Within rev-vdW-DF2, the CH2CHCCH/Ir(211) adsorption system is found to have a d(C_ads–Ir_surf), shortest of 2.05 Å, a C–H bond length in the adsorbate of 1.10 Å and a largest C-C bond length inside the adsorbate of 1.49 Å.